| Formula | Space group | System | Method | Remark | Theoretical band gap [eV] |
|---|---|---|---|---|---|
| La₂FeAlO₆ (100) | I4/m, tetragonal | 8.1 Å film | HISS | not the ground state | 4.26 |